Simulation summary

With ωB97M-V/SMD//B3LYP-D4, we obtain for Si–Si backbond cleavage by aqueous HF2⁻ at SiF-Si in the H-terminated Si9 dimer cluster model of Si(100) (with 3 extra explicit water molecules and 1 M etchant, via an associative route) (remark: this method missed its lab check; rough, as its top isn't a saddle; B3LYP-D4 and ωB97M-V disagree, so the saddle may be misplaced) an overall free-energy barrier ΔG‡ (25 °C, largest climb from the reactants or any earlier minimum) of 65.3 kJ/mol, a base-10 logarithm of the per-bond Eyring rate in s⁻¹ at 25 °C and an etchant concentration of 1 mol L⁻¹ of 1.3 and a log10 of the dilute-limit bimolecular TST rate constant per bond in M⁻¹ s⁻¹ at 25 °C of 1.3.
Calculations on Si interstitial at the Si-core 30° basal Shockley partial dislocation in SiC in P63mc (4H polytype, Burgers vector 1/3⟨1-100⟩, line along ⟨11-20⟩, glide plane (0001), core structure: glide set, with its core atoms paired along the line, one defect per 12.3 Å of line) with r²SCAN yield a separation between the most favourable binding site and the centre of the dislocation core in charge state +1 of 1.7 angstrom and a percentage excess in Voronoi volume, in the pristine core, at its preferred site in charge state +1 of 3.3 %.
With PBE0-D3(BJ)//ωB97X-D3(BJ), we obtain for the gas-phase dissociation ZrCpCl3 → ZrCpCl2 + Cl (remark: not checked against measurements) a ΔE_diss(0 K) of 4.68 eV.
With DD-PBE0 on HSE06 geometries, we obtain for a tungsten atom occupying a hafnium lattice site (WHf) in monoclinic HfO2 in P21/c (charge -2, spin 1, about C1 symmetry, nucleus: Hf with 7 O at 2.04 to 2.32 Å, 2.87 Å from the atom with the most spin) (remark: this charge is never the stable one) a N↑ − N↓ in the atom's Voronoi cell of -0.063 electrons.
Calculations on the gas-phase reaction e + BHFCl → BFCl + H⁺ + 2e with r2SCAN-D4//ωB97X-D3(BJ) (remark: not checked against measurements) yield a thermodynamic energy threshold E_thr at 0 K of 17.90 eV.
With RPBE//rev-vdW-DF2, we obtain for O2 adsorbed on the Ru(0001) surface at an ethylbenzene precoverage of 1.3 nm⁻² (1.59 nm² cell, PhEt: ethylbenzene) (remark: the same calculation in rev-vdW-DF2 missed its lab check on clean surfaces; an adsorbed state may be short-lived) an adsorption energy, with more negative values meaning stronger binding of -1.27 eV.
Calculations on wurtzite Al0.75Sc0.25N with Mg on 2.08% of the cation sites and Si on 2.08% of the cation sites (stress-free, one quasi-random Al34Sc12SiMgN48 cell, single domain) with LDA (remark: the same calculation in r2SCAN+rVV10 missed its lab check) yield a 33 component of the piezoelectric strain tensor d of 18.0 pm/V, a 31 component of the piezoelectric strain tensor d of -6.7 pm/V, a 15 component of the piezoelectric strain tensor d of -3.1 pm/V and a thin-film piezoelectric coefficient d33,f along c, substrate-clamped of 10.30 pm/V.
Calculations on an O atom (bonded to 2 In and 1 Zn; 3.48 Å from the defect) at interstitial H (charge -1; as a hydroxyl; nearest metals Zn at 2.4 Å, In at 2.5 Å, In at 2.5 Å, In at 2.6 Å and Ga at 2.9 Å) in low-density a-InGaZnO4 model with ρ = 5.53 g·cm⁻³ with r²SCAN (remark: not checked against measurements; a learned potential made the glass; it may ionize in a larger cell; metals trap two of the electrons, and in HSE06 such forms are almost never as stable as charge +1; without the cell's charged background, about 0.2 eV higher per unit of positive charge; with the core hole its sign may differ) yield an O 1s XPS binding energy shift (initial-state approximation) referenced to the mean of all O sites in the defect-free film of -0.21 eV and an initial-state chemical shift of the O 1s XPS binding energy from the same atom's defect-free value of -0.04 eV.
With r²SCAN, we obtain for the 28 Ga atoms in non-crystalline In–Ga–Zn oxide with [In]:[Ga]:[Zn] = 2:2:1 (non-defective cell, melt-quench realization 5) (remark: not checked against measurements; a learned potential made the glass) an initial-state Ga 1s core-electron binding energy (CEBE) relative to the mean of all Ga atoms, averaged across the 14 with bonds to 4 O of 0.01 eV and an initial-state Ga 1s core-electron binding energy (CEBE) relative to the mean of all Ga atoms, averaged across the 12 with bonds to 5 O of -0.01 eV.
Calculations on SiClF3 on Si-terminated C54-TiSi2(111) with r2SCAN+rVV10//rev-vdW-DF2 (remark: the same calculation in rev-vdW-DF2 missed its lab check) yield an adsorption energy, with more negative values meaning stronger binding of -0.28 eV and an E_form using HF, SiH4, HCl and H2 gases as references of -5.25 eV.
With B2GP-PLYP-D3(BJ)//ωB97X-D3(BJ), we obtain for the unimolecular decomposition of SeO2Br2(g) to SeO2Br(g) and Br(g) (remark: not checked against measurements) a ΔE_diss(0 K) of 1.45 eV.
Calculations on oxygen vacancy in amorphous indium–gallium–zinc oxide (In:Ga:Zn atomic ratio 2:3:1) (averaged over sites) with DD-PBE0 (remark: a learned potential made the glass; may be too deep; leaves out levels buried in the valence band, so may be too shallow; some of its traps are shallow in r2SCAN, and may ionise in a larger cell) yield an occupied Kohn-Sham defect level with respect to the conduction band edge, charge 0 of -2.43 eV.
Calculations on the reaction Al(CH3)2ClI* + TaI4* → Ta(CH3)I4* + Al(CH3)ClI* on the Al-terminated Al3Ta(110) surface with optB88-vdW//rev-vdW-DF2 (remark: the same calculation in rev-vdW-DF2 missed its lab check; only an estimate, as no saddle converged) yield an activation barrier with respect to the separately adsorbed reactants of 2.01 eV.
With r2SCAN+rVV10, we obtain for MoO2Cl2 adsorbed on a full inhibitor layer of 1-octanethiol (bound by OctSH + OH* → C8H17S* + H2O; 4.5 per nm²) on amorphous Al2O3 with 7.2 OH per nm² (1.11 nm² cell) (remark: not checked against measurements; one patch of a glass that a learned potential made; the slab has a lower form) a molecular adsorption energy, E(surface + molecule) − E(surface) − E(molecule) of -0.40 eV.
Calculations on the reaction SiH2Cl2(g) → SiHCl2* + H* (dissociative adsorption) at facing atoms of two dimer rows (bare Si and bare Si) on clean Si(001)-2×1 (2.36 nm² cell) with r2SCAN+rVV10 yield a transition-state interatomic distance of the Si–Si bond made in the reaction of 3.01 angstrom, a transition-state interatomic distance of the H–Si bond made in the reaction of 1.74 angstrom, a R(Si-H) in the transition-state geometry, bond broken of 1.63 angstrom and a lower bound on the imaginary frequency of the transition state of 137 cm⁻¹.
Calculations on the gas-phase fragmentation [RuCl2(CO)3]⁺ → [RuCl2(CO)2]⁺ + CO with ωB97M-V//ωB97X-D3(BJ) (remark: not checked against measurements; a ground state's spin is unsure) yield a dissociation energy D_0 of 1.34 eV.